First-principles data

r²SCAN on r²SCAN+rVV10 geometries gives a surface N atom (bonded to 2 Si, and to N of the adsorbate; 0.3 Å below the adsorbate-free surface's top heavy atom) beside intact adsorbed N2O on bare β-Si3N4(0001) (coverage 0.67 per nm²) (remark: the surface is metastable, as it has a lower form) a Q_Bader of N (ground state) of -1.35 e and a Bader charge of N with the core hole (hole charge included) of -1.14 e.

r²SCAN on r²SCAN+rVV10 geometries gives an N atom (in C6H18N3Ti; bonded to 2 C and Ti, and to Al of the surface; one of 2 alike) of the adsorbed product of the step Ti(NMe2)4 → Ti(NMe2)3* + NMe2* on clean AlN(10-10) surface (coverage = 1.08/nm2) (remark: the product may have lower forms) a Q_Bader of N (ground state) of -1.42 e, a Bader charge of N with the core hole (hole charge included) of -1.29 e, a screening electrons gained by the adsorbate with the core hole (Bader count, which overstates charge transfer) of 0.22 and a CLS_max − CLS_min for N 1s over like atoms (initial state) of 0.17 eV.

r²SCAN on r²SCAN+rVV10 geometries predicts that an N atom (in C6H19N3OTa; bonded to 2 C and Ta) of the adsorbed product of the step O-Ta(NMe2)4* + H2O → O-Ta(NMe2)3(OH)* + HNMe2 (earlier: Ta(NMe2)5 binds at O-H and loses NMe2 as HNMe2) on hydroxylated hexagonal La2O3(0001) (10.0 OH/nm²) (coverage = 0.83/nm2) (remark: one of several forms of this termination; the surface is metastable, as it has a lower form; the product may have lower forms) has a Q_Bader of N (ground state) of -1.26 e.

r²SCAN on r²SCAN+rVV10 geometries predicts that an N atom (bonded to 2 C and Zr) of intact adsorbed ZrCp(NMe2)3 on hydroxylated monoclinic ZrO2(-111), with 4.5 bridging OH per nm² (coverage 0.75 per nm²) (remark: partly dissociated, with a bond stretched by over 18%; a bond of the surface opens) has a Q_Bader of N (ground state) of -1.26 e, a Bader charge of N with the core hole (hole charge included) of -1.20 e and a screening electrons gained by the adsorbate with the core hole (Bader count, which overstates charge transfer) of 0.20.

r2SCAN gives a vacancy–nitrogen defect pair (Va_{P}–N_{P}) in zincblende indium monophosphide (charge +1, atom: N with 4 In at 2.18 to 2.28 Å, part of the defect) a QTAIM atomic charge of N in the ground state of -1.26 e.

r²SCAN on r²SCAN+rVV10 geometries gives an N atom (in C6H18N3Sn; bonded to 2 C and Sn, and to Ge of the surface; one of 2 alike) of reacted Sn(NMe2)4 (split into C6H18N3Sn (on Ge) and C2H6N (on Ge)) on clean Ge(100)-p(2×2) with buckled dimers (coverage = 0.78/nm2) (remark: other products may be lower) a Q_Bader of N (ground state) of -1.26 e, a Bader charge of N with the core hole (hole charge included) of -1.21 e, a screening electrons gained by the adsorbate with the core hole (Bader count, which overstates charge transfer) of 0.32 and a CLS_max − CLS_min for N 1s over like atoms (initial state) of 0.16 eV.

r²SCAN on r²SCAN+rVV10 geometries predicts that an N atom (bonded to 2 C and W, and to Mg of the surface; one of 2 alike) of intact adsorbed W(NtBu)2(NMe2)2 on clean MgO(100) surface (coverage = 0.57/nm2) has a Q_Bader of N (ground state) of -1.27 e, a Bader charge of N with the core hole (hole charge included) of -1.21 e and a screening electrons gained by the adsorbate with the core hole (Bader count, which overstates charge transfer) of 0.13.

r²SCAN on r²SCAN+rVV10 geometries gives an N atom (in C4H12HfN2; bonded to 2 C and Hf, and to Zn of the surface) of the adsorbed product of the step Hf(NMe2)3* → Hf(NMe2)2* + NMe2* (earlier: Hf(NMe2)4 dissociates at its bond to NMe2) on clean amorphous InGaZnO4 surface (coverage = 0.86/nm2) (remark: one small patch, and a learned potential made the glass; the product may have lower forms) a Q_Bader of N (ground state) of -1.27 e, a Bader charge of N with the core hole (hole charge included) of -1.20 e and a screening electrons gained by the adsorbate with the core hole (Bader count, which overstates charge transfer) of 0.30.

r2SCAN predicts that an added N atom (bonded to 3 Ti at 2.07 to 2.26 Å and 2 Hf at 2.09 to 2.26 Å; 1.5 Å outside the electrode's outer plane that the polarization points towards) at interstitial N (1.5 Å outside the electrode's outer plane that the polarization points towards) in a stack of orthorhombic Hf0.5Zr0.5O2 between TiN(111) electrodes with 5.6 more O per nm² (remark: one small model of the interface; the oxide has a head-to-head domain wall; includes a wider rearrangement of the stack) has a topological (Bader) charge of N in the ground state of -1.83 e.

r²SCAN on r²SCAN+rVV10 geometries predicts that an N atom (bonded to 2 H and C, and to Al of the surface; donating 2 H bonds to O) of intact adsorbed aniline on hydroxylated α-Al2O3(1-102), with 4.1 terminal OH and 4.1 bridging OH per nm² (coverage 0.82 per nm²) has a Q_Bader of N (ground state) of -1.48 e, a Bader charge of N with the core hole (hole charge included) of -1.39 e and a screening electrons gained by the adsorbate with the core hole (Bader count, which overstates charge transfer) of 0.17.

r²SCAN on r²SCAN+rVV10 geometries gives an N atom (in C6H18N3Zr; bonded to 2 C and Zr) of the adsorbed product of the step Zr(NMe2)4 → Zr(NMe2)3* + NMe2* on clean wurtzite ZnO(10-10) (coverage = 0.75/nm2) (remark: the product may have lower forms) a Q_Bader of N (ground state) of -1.30 e, a Bader charge of N with the core hole (hole charge included) of -1.21 e and a screening electrons gained by the adsorbate with the core hole (Bader count, which overstates charge transfer) of 0.26.